Simulation summary

bare Mo(110) surface, surface Mo atom (bonded to H and 10 Mo; level with the adsorbate-free surface's top heavy atom; one of 2 alike) beside reacted H2 (split into 2 × H (on Mo)), surface concentration Γ = 0.89 nm⁻² by RPBE ΔSCF on r2SCAN+rVV10 geometries (remark: other products may be lower) -> Mo 3d5/2 core-level binding energy relative to E$_F$ (calibrated against one experimental peak) 227.69 eV, molybdenum 3d5/2 core-electron binding energy shift (ΔCEBE) from the same level in the substrate -0.21 eV